Relaxed structures from a DFT study of an adatom of I on free-standing monolayer 2H-MoSe2

They can include metastable forms and reference structures, such as a clean host or a free molecule. Learned potentials proposed many of the starting structures, and made any amorphous part.

A slab (IMo36Se72, charge -1), relaxed in HSE06:
109
Lattice="19.6876 0 0 -9.8438 17.05 0 0 0 19" pbc="T T F"
Se 0 1.887 6.324
Se 3.276 1.892 6.324
Se 6.56 1.893 6.321
Se 9.844 1.893 6.321
Se 13.128 1.893 6.321
Se 16.412 1.892 6.324
Se -1.638 4.731 6.325
Se 1.639 4.732 6.325
Se 4.919 4.736 6.322
Se 8.202 4.736 6.322
Se 11.486 4.736 6.322
Se 14.769 4.735 6.322
Se -3.279 7.576 6.323
Se 0 7.576 6.324
Se 3.28 7.577 6.324
Se 6.561 7.579 6.323
Se 9.844 7.579 6.323
Se 13.127 7.579 6.323
Se -4.922 10.421 6.322
Se -1.64 10.419 6.322
Se 1.641 10.419 6.322
Se 4.922 10.421 6.323
Se 8.203 10.422 6.322
Se 11.485 10.422 6.322
Se -6.566 13.265 6.323
Se -3.282 13.261 6.321
Se 0 13.261 6.321
Se 3.283 13.261 6.322
Se 6.566 13.265 6.323
Se 9.844 13.267 6.324
Se -8.21 16.107 6.323
Se -4.927 16.103 6.322
Se -1.642 16.102 6.321
Se 1.643 16.102 6.321
Se 4.928 16.103 6.323
Se 8.21 16.107 6.323
Mo 0 0 7.986
Mo 6.561 -0.001 7.97
Mo 9.844 -0.002 7.969
Mo 13.127 -0.001 7.97
Mo -1.635 2.837 7.973
Mo 1.635 2.837 7.973
Mo 4.92 2.841 7.969
Mo 8.202 2.84 7.97
Mo 11.486 2.84 7.97
Mo 14.768 2.841 7.969
Mo -3.279 5.682 7.972
Mo 0 5.683 7.974
Mo 3.28 5.682 7.973
Mo 6.561 5.683 7.971
Mo 9.844 5.683 7.971
Mo 13.127 5.683 7.971
Mo -4.92 8.526 7.972
Mo -1.64 8.525 7.972
Mo 1.64 8.525 7.973
Mo 4.921 8.526 7.972
Mo 8.203 8.527 7.971
Mo 11.485 8.527 7.971
Mo -6.563 11.369 7.971
Mo -3.28 11.367 7.971
Mo 0 11.367 7.971
Mo 3.281 11.367 7.972
Mo 6.563 11.369 7.972
Mo 9.844 11.369 7.969
Mo -8.204 14.216 7.972
Mo -4.922 14.208 7.971
Mo -1.641 14.207 7.97
Mo 1.641 14.208 7.97
Mo 4.923 14.209 7.971
Mo 8.204 14.216 7.972
Mo -6.569 17.047 7.971
Mo 6.57 17.047 7.972
Se 0 1.886 9.644
Se 3.278 1.891 9.626
Se 6.559 1.893 9.619
Se 9.844 1.893 9.619
Se 13.129 1.893 9.62
Se 16.411 1.891 9.626
Se -1.637 4.731 9.625
Se 1.638 4.731 9.625
Se 4.92 4.733 9.621
Se 8.203 4.735 9.62
Se 11.486 4.735 9.619
Se 14.768 4.733 9.621
Se -3.28 7.576 9.622
Se 0 7.577 9.623
Se 3.28 7.576 9.622
Se 6.562 7.578 9.621
Se 9.844 7.579 9.62
Se 13.126 7.578 9.62
Se -4.922 10.422 9.621
Se -1.64 10.42 9.621
Se 1.641 10.42 9.621
Se 4.923 10.422 9.621
Se 8.205 10.424 9.621
Se 11.484 10.423 9.62
Se -6.565 13.267 9.622
Se -3.282 13.262 9.62
Se 0 13.262 9.62
Se 3.283 13.262 9.621
Se 6.566 13.267 9.623
Se 9.844 13.266 9.626
Se -8.21 16.107 9.643
Se -4.928 16.102 9.622
Se -1.643 16.102 9.619
Se 1.643 16.103 9.619
Se 4.928 16.103 9.622
Se 8.21 16.107 9.644
I 9.837 17.038 12.679

A slab (IMo36Se72, charge +1, net moment 2 μB), relaxed in HSE06:
109
Lattice="19.6876 0 0 -9.8438 17.05 0 0 0 19" pbc="T T F"
Se -0.002 1.899 6.389
Se 3.286 1.898 6.389
Se 6.563 1.893 6.391
Se 9.843 1.897 6.389
Se 13.128 1.895 6.389
Se 16.406 1.893 6.391
Se -1.638 4.738 6.39
Se 1.641 4.734 6.392
Se 4.922 4.74 6.39
Se 8.206 4.737 6.389
Se 11.484 4.735 6.389
Se 14.765 4.739 6.389
Se -3.281 7.577 6.39
Se 0 7.58 6.391
Se 3.284 7.579 6.391
Se 6.562 7.577 6.39
Se 9.843 7.58 6.389
Se 13.128 7.579 6.389
Se -4.921 10.421 6.39
Se -1.638 10.421 6.391
Se 1.641 10.418 6.391
Se 4.921 10.422 6.391
Se 8.205 10.42 6.39
Se 11.485 10.418 6.39
Se -6.558 13.26 6.389
Se -3.282 13.261 6.392
Se -0.001 13.263 6.391
Se 3.284 13.262 6.391
Se 6.564 13.261 6.392
Se 9.842 13.262 6.389
Se -8.203 16.102 6.399
Se -4.92 16.105 6.389
Se -1.637 16.103 6.39
Se 1.641 16.101 6.39
Se 4.92 16.105 6.39
Se 8.203 16.104 6.389
Mo 3.292 0.008 8.043
Mo 9.847 0.003 8.041
Mo 13.123 0.001 8.041
Mo 19.678 0.01 8.043
Mo -1.643 2.845 8.042
Mo 1.642 2.838 8.043
Mo 4.925 2.847 8.042
Mo 8.202 2.843 8.041
Mo 11.486 2.84 8.041
Mo 14.767 2.845 8.041
Mo -3.28 5.682 8.041
Mo 0.002 5.686 8.042
Mo 3.28 5.685 8.042
Mo 6.565 5.682 8.041
Mo 9.847 5.686 8.041
Mo 13.123 5.684 8.041
Mo -4.919 8.528 8.041
Mo -1.643 8.526 8.042
Mo 1.642 8.523 8.042
Mo 4.925 8.528 8.042
Mo 8.201 8.526 8.041
Mo 11.486 8.523 8.041
Mo -6.563 11.367 8.041
Mo -3.28 11.364 8.042
Mo 0.003 11.37 8.042
Mo 3.279 11.368 8.042
Mo 6.565 11.364 8.042
Mo 9.845 11.369 8.041
Mo -4.921 14.213 8.043
Mo -1.642 14.21 8.042
Mo 1.642 14.207 8.042
Mo 4.924 14.212 8.042
Mo 8.203 14.211 8.044
Mo 11.486 14.193 8.043
Mo -3.277 17.047 8.042
Mo 6.562 17.047 8.042
Se -0.004 1.902 9.698
Se 3.288 1.901 9.697
Se 6.564 1.894 9.693
Se 9.844 1.897 9.693
Se 13.127 1.896 9.693
Se 16.405 1.894 9.693
Se -1.639 4.739 9.694
Se 1.641 4.735 9.694
Se 4.923 4.74 9.694
Se 8.207 4.738 9.693
Se 11.484 4.735 9.693
Se 14.765 4.739 9.693
Se -3.282 7.577 9.693
Se -0.001 7.58 9.694
Se 3.284 7.579 9.694
Se 6.563 7.577 9.693
Se 9.843 7.58 9.692
Se 13.128 7.578 9.692
Se -4.922 10.42 9.694
Se -1.638 10.42 9.694
Se 1.641 10.418 9.694
Se 4.921 10.422 9.694
Se 8.206 10.419 9.694
Se 11.484 10.417 9.693
Se -6.557 13.257 9.698
Se -3.282 13.26 9.694
Se 0 13.264 9.694
Se 3.284 13.262 9.694
Se 6.563 13.26 9.694
Se 9.841 13.258 9.698
Se -8.204 16.101 9.659
Se -4.916 16.106 9.698
Se -1.636 16.104 9.694
Se 1.641 16.102 9.693
Se 4.919 16.106 9.694
Se 8.199 16.105 9.698
I -8.248 16.011 12.611

A slab (IMo36Se72, net moment 1 μB), relaxed in HSE06:
109
Lattice="19.6876 0 0 -9.8438 17.05 0 0 0 19" pbc="T T F"
Se 0 1.912 6.383
Se 3.282 1.91 6.385
Se 6.563 1.913 6.382
Se 9.844 1.911 6.381
Se 13.126 1.911 6.381
Se 16.407 1.911 6.381
Se -1.64 4.753 6.382
Se 1.641 4.753 6.383
Se 4.922 4.753 6.383
Se 8.203 4.753 6.382
Se 11.485 4.753 6.381
Se 14.766 4.753 6.381
Se -3.28 7.594 6.382
Se 0 7.595 6.383
Se 3.282 7.595 6.383
Se 6.563 7.595 6.383
Se 9.843 7.594 6.382
Se 13.126 7.595 6.384
Se -4.921 10.435 6.384
Se -1.642 10.437 6.385
Se 1.641 10.436 6.383
Se 4.923 10.436 6.383
Se 8.205 10.437 6.385
Se 11.484 10.435 6.384
Se -6.562 13.278 6.397
Se -3.279 13.279 6.384
Se 0.001 13.278 6.382
Se 3.282 13.278 6.382
Se 6.562 13.278 6.382
Se 9.842 13.279 6.384
Se -8.204 16.121 6.384
Se -4.92 16.121 6.384
Se -1.64 16.12 6.384
Se 1.641 16.12 6.381
Se 4.922 16.12 6.381
Se 8.204 16.12 6.384
Mo 0.001 0.02 8.034
Mo 3.282 0.015 8.036
Mo 6.563 0.02 8.034
Mo 9.845 0.017 8.032
Mo 13.126 0.017 8.031
Mo 16.406 0.017 8.032
Mo -1.641 2.859 8.032
Mo 1.64 2.859 8.033
Mo 4.923 2.859 8.033
Mo 8.204 2.859 8.032
Mo 11.485 2.859 8.031
Mo 14.766 2.859 8.031
Mo -3.281 5.7 8.032
Mo 0.001 5.7 8.033
Mo 3.282 5.7 8.033
Mo 6.563 5.7 8.032
Mo 9.844 5.7 8.032
Mo 13.126 5.699 8.032
Mo -4.919 8.54 8.034
Mo -1.64 8.541 8.033
Mo 1.641 8.542 8.033
Mo 4.923 8.542 8.033
Mo 8.204 8.541 8.033
Mo 11.482 8.54 8.034
Mo -6.562 11.369 8.038
Mo -3.283 11.385 8.036
Mo 0.001 11.384 8.033
Mo 3.282 11.383 8.032
Mo 6.562 11.384 8.033
Mo 9.846 11.385 8.036
Mo -8.215 14.233 8.038
Mo -4.909 14.233 8.038
Mo -1.638 14.224 8.034
Mo 1.642 14.226 8.032
Mo 4.922 14.226 8.032
Mo 8.201 14.224 8.034
Se -6.562 13.278 9.649
Se -0.001 1.914 9.684
Se 3.282 1.912 9.684
Se 6.565 1.914 9.684
Se 9.845 1.912 9.682
Se 13.126 1.911 9.681
Se 16.406 1.912 9.682
Se -1.64 4.753 9.682
Se 1.641 4.754 9.683
Se 4.922 4.754 9.683
Se 8.204 4.753 9.682
Se 11.485 4.752 9.682
Se 14.766 4.752 9.682
Se -3.279 7.592 9.684
Se 0.001 7.595 9.683
Se 3.282 7.595 9.683
Se 6.563 7.595 9.683
Se 9.843 7.592 9.684
Se 13.125 7.592 9.683
Se -4.917 10.429 9.689
Se -1.639 10.436 9.684
Se 1.641 10.436 9.683
Se 4.922 10.436 9.683
Se 8.203 10.436 9.684
Se 11.48 10.428 9.689
Se -3.272 13.278 9.689
Se 0.004 13.278 9.684
Se 3.282 13.278 9.682
Se 6.56 13.278 9.684
Se 9.836 13.278 9.689
Se -8.207 16.127 9.689
Se -4.917 16.128 9.689
Se -1.638 16.121 9.683
Se 1.642 16.12 9.682
Se 4.922 16.12 9.682
Se 8.202 16.121 9.683
I -6.604 13.31 12.619

A slab (IMo36Se72, net moment 1 μB), relaxed in HSE06:
109
Lattice="19.6876 0 0 -9.8438 17.05 0 0 0 19" pbc="T T F"
Se -0.001 1.896 6.385
Se 3.283 1.896 6.385
Se 6.563 1.894 6.385
Se 9.844 1.894 6.383
Se 13.126 1.894 6.383
Se 16.407 1.894 6.385
Se -1.64 4.737 6.384
Se 1.641 4.734 6.387
Se 4.922 4.737 6.384
Se 8.204 4.736 6.383
Se 11.485 4.736 6.383
Se 14.766 4.736 6.383
Se -3.28 7.578 6.383
Se 0.001 7.577 6.384
Se 3.282 7.577 6.384
Se 6.563 7.578 6.383
Se 9.844 7.578 6.383
Se 13.126 7.578 6.383
Se -4.92 10.419 6.384
Se -1.64 10.42 6.384
Se 1.641 10.419 6.384
Se 4.922 10.42 6.384
Se 8.203 10.419 6.384
Se 11.485 10.42 6.385
Se -6.561 13.259 6.385
Se -3.282 13.262 6.387
Se 0 13.261 6.384
Se 3.282 13.261 6.384
Se 6.565 13.262 6.387
Se 9.844 13.259 6.385
Se -8.203 16.103 6.398
Se -4.919 16.103 6.385
Se -1.639 16.102 6.384
Se 1.641 16.102 6.383
Se 4.921 16.102 6.384
Se 8.202 16.103 6.385
Mo 3.295 0.007 8.039
Mo 6.566 -0.002 8.035
Mo 9.845 0 8.033
Mo 13.125 0 8.033
Mo 16.404 -0.002 8.035
Mo 19.675 0.007 8.04
Mo -1.64 2.844 8.035
Mo 1.641 2.839 8.037
Mo 4.923 2.844 8.035
Mo 8.204 2.842 8.033
Mo 11.485 2.841 8.033
Mo 14.765 2.842 8.033
Mo -3.281 5.683 8.033
Mo 0 5.683 8.035
Mo 3.283 5.683 8.035
Mo 6.563 5.683 8.033
Mo 9.844 5.683 8.033
Mo 13.126 5.683 8.033
Mo -4.921 8.524 8.033
Mo -1.64 8.525 8.034
Mo 1.641 8.525 8.034
Mo 4.922 8.525 8.034
Mo 8.204 8.524 8.033
Mo 11.485 8.524 8.033
Mo -6.56 11.365 8.035
Mo -3.281 11.366 8.035
Mo 0 11.367 8.034
Mo 3.282 11.367 8.034
Mo 6.563 11.366 8.035
Mo 9.842 11.365 8.035
Mo -4.923 14.209 8.037
Mo -1.64 14.209 8.035
Mo 1.641 14.208 8.034
Mo 4.922 14.209 8.035
Mo 8.206 14.209 8.037
Mo 11.485 14.193 8.039
Se -8.203 16.103 9.649
Se -0.004 1.902 9.69
Se 3.286 1.902 9.69
Se 6.565 1.895 9.684
Se 9.845 1.895 9.683
Se 13.125 1.895 9.683
Se 16.405 1.895 9.684
Se -1.642 4.739 9.685
Se 1.641 4.737 9.685
Se 4.924 4.739 9.685
Se 8.204 4.736 9.683
Se 11.485 4.736 9.683
Se 14.765 4.736 9.683
Se -3.281 7.578 9.684
Se 0 7.578 9.685
Se 3.282 7.578 9.685
Se 6.563 7.577 9.684
Se 9.844 7.577 9.683
Se 13.125 7.577 9.683
Se -4.92 10.417 9.685
Se -1.64 10.419 9.685
Se 1.641 10.419 9.684
Se 4.922 10.419 9.685
Se 8.202 10.417 9.685
Se 11.485 10.417 9.684
Se -6.558 13.253 9.69
Se -3.28 13.26 9.685
Se 0.001 13.261 9.685
Se 3.281 13.261 9.685
Se 6.562 13.26 9.685
Se 9.84 13.253 9.69
Se -4.913 16.103 9.69
Se -1.637 16.103 9.685
Se 1.641 16.103 9.684
Se 4.919 16.103 9.685
Se 8.195 16.103 9.69
I -8.212 16.106 12.617

A slab (IMo36Se72, charge -1), relaxed in HSE06:
109
Lattice="19.6876 0 0 -9.8438 17.05 0 0 0 19" pbc="T T F"
Se -0.009 1.883 6.323
Se 3.267 1.878 6.323
Se 6.542 1.883 6.323
Se 9.827 1.884 6.322
Se 13.11 1.884 6.322
Se 16.394 1.884 6.322
Se -1.652 4.727 6.322
Se 1.628 4.723 6.324
Se 4.905 4.723 6.324
Se 8.185 4.727 6.322
Se 11.469 4.727 6.322
Se 14.752 4.727 6.322
Se -3.294 7.57 6.323
Se -0.013 7.568 6.324
Se 3.267 7.568 6.324
Se 6.546 7.568 6.323
Se 9.828 7.57 6.323
Se 13.111 7.571 6.322
Se -4.936 10.414 6.322
Se -1.655 10.413 6.324
Se 1.626 10.411 6.324
Se 4.907 10.411 6.324
Se 8.188 10.413 6.323
Se 11.469 10.414 6.322
Se -6.578 13.259 6.324
Se -3.299 13.257 6.324
Se -0.016 13.253 6.324
Se 3.267 13.252 6.324
Se 6.549 13.253 6.323
Se 9.832 13.257 6.323
Se -8.211 16.098 6.322
Se -4.944 16.098 6.322
Se -1.66 16.094 6.323
Se 1.625 16.093 6.323
Se 4.909 16.093 6.323
Se 8.193 16.094 6.323
Mo 1.632 2.828 7.972
Mo 4.901 2.829 7.972
Mo 8.187 2.832 7.969
Mo 11.469 2.832 7.971
Mo 14.752 2.832 7.97
Mo 18.034 2.832 7.969
Mo -0.013 5.673 7.972
Mo 3.266 5.674 7.973
Mo 6.546 5.673 7.972
Mo 9.827 5.675 7.971
Mo 13.11 5.675 7.971
Mo 16.394 5.675 7.971
Mo -1.654 8.517 7.972
Mo 1.627 8.517 7.973
Mo 4.906 8.517 7.973
Mo 8.187 8.517 7.972
Mo 11.469 8.518 7.971
Mo 14.752 8.518 7.971
Mo -3.296 11.361 7.972
Mo -0.014 11.359 7.973
Mo 3.267 11.358 7.973
Mo 6.547 11.359 7.973
Mo 9.829 11.36 7.972
Mo 13.11 11.36 7.969
Mo -4.938 14.207 7.972
Mo -1.656 14.2 7.973
Mo 1.626 14.199 7.973
Mo 4.908 14.199 7.972
Mo 8.189 14.2 7.972
Mo 11.471 14.207 7.972
Mo -6.578 17.041 7.986
Mo -3.303 17.039 7.971
Mo -0.017 17.04 7.971
Mo 3.267 17.04 7.972
Mo 6.55 17.041 7.971
Mo 9.836 17.039 7.971
Se -0.011 1.883 9.626
Se 3.267 1.877 9.644
Se 6.544 1.883 9.625
Se 9.825 1.885 9.62
Se 13.11 1.885 9.62
Se 16.395 1.885 9.62
Se -1.653 4.724 9.62
Se 1.629 4.722 9.624
Se 4.904 4.722 9.623
Se 8.186 4.725 9.62
Se 11.469 4.727 9.62
Se 14.752 4.727 9.62
Se -3.295 7.57 9.62
Se -0.014 7.567 9.622
Se 3.267 7.567 9.623
Se 6.547 7.567 9.622
Se 9.829 7.57 9.62
Se 13.111 7.571 9.62
Se -4.938 10.415 9.621
Se -1.656 10.413 9.622
Se 1.626 10.411 9.623
Se 4.908 10.411 9.623
Se 8.19 10.413 9.622
Se 11.471 10.415 9.621
Se -6.578 13.258 9.626
Se -3.299 13.258 9.624
Se -0.016 13.254 9.622
Se 3.267 13.253 9.622
Se 6.55 13.254 9.622
Se 9.832 13.258 9.624
Se -8.212 16.098 9.644
Se -4.944 16.099 9.644
Se -1.662 16.095 9.623
Se 1.624 16.094 9.621
Se 4.91 16.094 9.621
Se 8.195 16.095 9.623
I -6.577 17.025 12.678

A slab (IMo36Se72, charge +1), relaxed in rev-vdW-DF2:
109
Lattice="19.8217 0 0 -9.9108 17.1661 0 0 0 19" pbc="T T F"
Se -0.008 1.918 6.608
Se 3.311 1.918 6.608
Se 6.609 1.909 6.61
Se 9.912 1.909 6.599
Se 13.213 1.909 6.599
Se 16.516 1.909 6.61
Se -1.655 4.773 6.604
Se 1.652 4.764 6.613
Se 4.958 4.773 6.604
Se 8.261 4.769 6.599
Se 11.562 4.768 6.597
Se 14.864 4.769 6.599
Se -3.304 7.629 6.601
Se 0 7.628 6.603
Se 3.304 7.628 6.603
Se 6.607 7.629 6.601
Se 9.912 7.628 6.599
Se 13.213 7.628 6.599
Se -4.953 10.486 6.604
Se -1.653 10.491 6.603
Se 1.652 10.49 6.603
Se 4.956 10.491 6.603
Se 8.257 10.486 6.604
Se 11.562 10.488 6.61
Se -6.602 13.34 6.608
Se 9.905 13.34 6.608
Se -3.307 13.353 6.613
Se -0.001 13.352 6.603
Se 3.304 13.352 6.603
Se 6.61 13.354 6.613
Se -4.943 16.214 6.608
Se -1.647 16.213 6.604
Se 1.652 16.213 6.601
Se 4.95 16.213 6.604
Se 8.246 16.214 6.608
Se -8.259 16.213 6.663
Mo 3.36 0.033 8.299
Mo 9.914 0.004 8.275
Mo 13.211 0.003 8.275
Mo 19.765 0.033 8.299
Mo -1.656 2.874 8.285
Mo 1.652 2.855 8.289
Mo 4.959 2.874 8.285
Mo 8.264 2.864 8.276
Mo 11.562 2.862 8.272
Mo 14.861 2.864 8.276
Mo -0.004 5.723 8.28
Mo 3.307 5.723 8.28
Mo 6.612 5.723 8.275
Mo 9.912 5.722 8.272
Mo 13.213 5.722 8.272
Mo 16.513 5.723 8.275
Mo -1.653 8.583 8.276
Mo 1.652 8.582 8.276
Mo 4.956 8.583 8.276
Mo 8.26 8.579 8.275
Mo 11.562 8.577 8.276
Mo 14.865 8.579 8.275
Mo -6.598 11.434 8.284
Mo -3.305 11.44 8.28
Mo -0.001 11.445 8.276
Mo 3.304 11.445 8.276
Mo 6.608 11.44 8.28
Mo 9.902 11.434 8.284
Mo 11.562 14.24 8.299
Mo -4.961 14.308 8.289
Mo -1.649 14.308 8.28
Mo 1.652 14.306 8.276
Mo 4.953 14.308 8.28
Mo 8.264 14.308 8.289
Mo -3.29 17.163 8.285
Mo 6.594 17.163 8.285
Se -8.259 16.212 9.805
Se 9.915 1.91 9.949
Se 13.209 1.91 9.949
Se 8.264 4.771 9.949
Se 11.562 4.768 9.945
Se 14.861 4.771 9.949
Se -3.305 7.629 9.949
Se 6.608 7.629 9.949
Se 9.911 7.624 9.949
Se 13.214 7.624 9.949
Se 1.652 10.491 9.948
Se 1.652 16.214 9.949
Se -0.018 1.938 9.966
Se 3.322 1.938 9.966
Se 6.62 1.915 9.953
Se 16.505 1.915 9.953
Se -1.66 4.783 9.955
Se 1.652 4.775 9.954
Se 4.964 4.783 9.955
Se -0.001 7.632 9.951
Se 3.304 7.632 9.951
Se -4.947 10.476 9.955
Se -1.65 10.489 9.951
Se 4.953 10.489 9.951
Se 8.25 10.476 9.955
Se 11.562 10.476 9.953
Se -6.59 13.321 9.966
Se -3.298 13.348 9.954
Se 6.601 13.348 9.954
Se 9.894 13.321 9.966
Se 0.003 13.35 9.951
Se 3.301 13.35 9.951
Se -4.92 16.213 9.966
Se -1.635 16.212 9.955
Se 4.938 16.212 9.955
Se 8.224 16.213 9.966
I -8.259 16.212 12.403

A slab (IMo36Se72, net moment 1 μB), relaxed in rev-vdW-DF2:
109
Lattice="19.8217 0 0 -9.9108 17.1661 0 0 0 19" pbc="T T F"
Se -0.002 1.912 6.39
Se 3.306 1.912 6.391
Se 6.607 1.908 6.395
Se 9.911 1.908 6.394
Se 13.214 1.908 6.393
Se 16.518 1.908 6.395
Se -1.652 4.771 6.394
Se 1.652 4.768 6.397
Se 4.956 4.771 6.395
Se 8.259 4.769 6.394
Se 11.562 4.769 6.394
Se 14.866 4.769 6.394
Se -3.303 7.63 6.396
Se 0 7.63 6.396
Se 3.304 7.63 6.397
Se 6.607 7.63 6.396
Se 9.911 7.63 6.395
Se 13.214 7.63 6.395
Se -4.954 10.489 6.395
Se -1.652 10.491 6.396
Se 1.652 10.49 6.397
Se 4.955 10.49 6.397
Se 8.258 10.489 6.396
Se 11.563 10.49 6.397
Se -6.604 13.347 6.392
Se 9.908 13.347 6.392
Se -3.304 13.351 6.398
Se 0 13.351 6.396
Se 3.304 13.351 6.396
Se 6.608 13.351 6.398
Se -8.259 16.212 6.398
Se -4.951 16.211 6.39
Se -1.65 16.211 6.394
Se 1.652 16.212 6.394
Se 4.953 16.211 6.394
Se 8.254 16.211 6.391
Mo 3.319 0.008 8.064
Mo 9.911 0 8.066
Mo 13.214 0 8.066
Mo 16.515 -0.002 8.067
Mo 19.806 0.009 8.064
Mo -1.652 2.865 8.066
Mo 1.652 2.858 8.068
Mo 4.955 2.864 8.067
Mo 8.26 2.862 8.067
Mo 11.563 2.861 8.066
Mo 14.865 2.862 8.066
Mo -3.304 5.722 8.067
Mo -0.001 5.722 8.068
Mo 3.304 5.722 8.069
Mo 6.608 5.722 8.068
Mo 9.911 5.722 8.067
Mo 13.214 5.722 8.067
Mo -4.955 8.583 8.068
Mo -1.652 8.583 8.069
Mo 1.652 8.583 8.069
Mo 4.955 8.583 8.069
Mo 8.259 8.583 8.069
Mo 11.563 8.582 8.068
Mo -6.604 11.442 8.068
Mo -3.304 11.443 8.069
Mo 0 11.444 8.069
Mo 3.304 11.444 8.069
Mo 6.608 11.443 8.07
Mo 9.908 11.443 8.069
Mo -4.958 14.307 8.069
Mo -1.651 14.306 8.068
Mo 1.652 14.305 8.068
Mo 4.955 14.306 8.068
Mo 8.262 14.307 8.069
Mo 11.563 14.288 8.065
Mo -3.301 17.164 8.066
Se -0.004 1.913 9.743
Se 3.308 1.912 9.743
Se 6.608 1.908 9.739
Se 9.911 1.908 9.739
Se 13.214 1.908 9.739
Se 16.517 1.908 9.739
Se -1.653 4.77 9.741
Se 1.652 4.767 9.741
Se 4.956 4.77 9.742
Se 8.26 4.768 9.74
Se 11.563 4.768 9.739
Se 14.866 4.768 9.74
Se -3.304 7.629 9.741
Se 0 7.629 9.742
Se 3.304 7.629 9.742
Se 6.608 7.629 9.741
Se 9.911 7.629 9.741
Se 13.214 7.629 9.741
Se -4.954 10.488 9.742
Se -1.652 10.49 9.742
Se 1.652 10.49 9.742
Se 4.955 10.491 9.742
Se 8.258 10.489 9.743
Se 11.563 10.489 9.741
Se -6.604 13.345 9.745
Se 9.909 13.346 9.745
Se -3.304 13.352 9.741
Se 0 13.352 9.741
Se 3.304 13.352 9.741
Se 6.608 13.352 9.741
Se -8.258 16.213 9.68
Se -4.949 16.214 9.744
Se -1.65 16.213 9.741
Se 1.652 16.213 9.74
Se 4.953 16.213 9.741
Se 8.252 16.214 9.744
I -8.165 16.165 12.61

A slab (IMo36Se72, charge -1), relaxed in rev-vdW-DF2:
109
Lattice="19.8217 0 0 -9.9108 17.1661 0 0 0 19" pbc="T T F"
Se 0.006 1.908 6.381
Se 3.304 1.896 6.395
Se 6.602 1.907 6.383
Se 9.908 1.905 6.383
Se 13.214 1.905 6.382
Se 16.521 1.907 6.381
Se -1.648 4.77 6.384
Se 1.655 4.765 6.389
Se 4.952 4.765 6.388
Se 8.256 4.769 6.383
Se 11.562 4.769 6.382
Se 14.868 4.77 6.383
Se -3.301 7.633 6.385
Se 0.001 7.631 6.389
Se 3.302 7.629 6.388
Se 6.605 7.629 6.385
Se 9.909 7.631 6.382
Se 13.216 7.633 6.382
Se -4.952 10.495 6.384
Se -1.654 10.495 6.392
Se 1.65 10.491 6.39
Se 4.954 10.49 6.387
Se 8.26 10.494 6.386
Se 11.56 10.494 6.381
Se 3.302 13.35 6.387
Se -6.607 13.362 6.39
Se -3.313 13.357 6.398
Se -0.005 13.35 6.391
Se 6.61 13.35 6.386
Se 9.92 13.357 6.392
Se -8.25 16.207 6.388
Se -4.964 16.207 6.391
Se -1.654 16.207 6.385
Se 1.65 16.209 6.385
Se 4.956 16.209 6.382
Se 8.261 16.208 6.379
Mo 6.604 -0.002 8.048
Mo -6.608 11.448 8.047
Mo -9.908 17.164 8.044
Mo -1.649 2.861 8.052
Mo 1.653 2.859 8.061
Mo 4.955 2.859 8.061
Mo 8.257 2.861 8.054
Mo 11.562 2.86 8.053
Mo 14.867 2.861 8.052
Mo -3.301 5.724 8.055
Mo 0.002 5.722 8.059
Mo 3.304 5.723 8.06
Mo 6.606 5.722 8.057
Mo 9.909 5.723 8.054
Mo 13.215 5.723 8.053
Mo -4.954 8.585 8.055
Mo -1.651 8.585 8.06
Mo 1.652 8.584 8.061
Mo 4.954 8.583 8.059
Mo 8.258 8.584 8.055
Mo 11.562 8.585 8.052
Mo -3.306 11.446 8.064
Mo 0 11.444 8.064
Mo 3.303 11.443 8.06
Mo 6.607 11.444 8.058
Mo 9.912 11.445 8.058
Mo -8.251 14.311 8.072
Mo -4.965 14.31 8.076
Mo -1.655 14.305 8.064
Mo 1.651 14.303 8.059
Mo 4.956 14.303 8.056
Mo 8.261 14.306 8.058
Mo -6.608 17.155 8.074
Mo -0.001 17.164 8.055
Mo 3.304 17.164 8.054
Mo 6.609 17.164 8.051
Se 0.001 1.899 9.728
Se 3.304 1.902 9.741
Se 6.606 1.901 9.73
Se 9.909 1.906 9.725
Se 13.215 1.907 9.725
Se 16.521 1.905 9.723
Se -1.651 4.765 9.728
Se 1.653 4.765 9.732
Se 4.955 4.766 9.732
Se 8.258 4.767 9.727
Se 11.562 4.769 9.725
Se 14.866 4.768 9.725
Se -3.306 7.631 9.729
Se 0 7.629 9.732
Se 3.304 7.629 9.732
Se 6.608 7.629 9.729
Se 9.912 7.631 9.726
Se 13.214 7.632 9.724
Se -4.963 10.495 9.731
Se -1.654 10.492 9.735
Se 1.653 10.49 9.734
Se 4.956 10.49 9.731
Se 8.261 10.492 9.729
Se 11.566 10.495 9.728
Se -3.309 13.355 9.744
Se -0.002 13.353 9.735
Se 3.305 13.352 9.73
Se 6.61 13.352 9.729
Se 9.914 13.353 9.738
Se -1.659 16.216 9.731
Se 1.651 16.213 9.728
Se 4.959 16.213 9.726
Se 8.265 16.214 9.727
Se -6.61 13.352 9.757
Se -8.26 16.212 9.756
Se -4.957 16.213 9.758
I -6.603 15.27 12.621
